r²SCAN predicts that monoclinic cesium aluminum sulfide CsAlS2 in C2/c, monoclinic (+2.4% uniaxial strain along [010]) has a lattice constant a of 7.466 Å, a b-axis length of 12.69 Å, a cell length c of 5.785 Å, a theoretical density of 2.933 g/cm³, an average nearest-neighbor distance ⟨d_NN⟩ of 2.618 Å and a distance from cesium to the closest atom in its first coordination shell of 3.703 Å.

GGA-PBEsol gives triclinic ordered BiAl0.75Ga0.25O3 in P-1, triclinic a cell volume per atom of 11 Å^3/atom.